c-Si, gold interstitial defect, charge 0, spin 1/2, about Td symmetry, nucleus: Si with 4 Si at 2.35 to 2.36 Å, 4.55 Å from the atom with the most spin, mean of 12 alike by HSE (remark: this charge is never the stable one; probably depends on the cell's size) -> atomic spin population (Voronoi partitioning) 0.011 electrons, local p-channel spin population (PAW-sphere projection) 0.002 electrons